Formula, Space group, Case, Functional, Mean transverse strain ε_trans [%]
Ti6Ga2C, P4/mmm, uniaxial strain ε = -2% along [001], r2SCAN meta-GGA, 0.564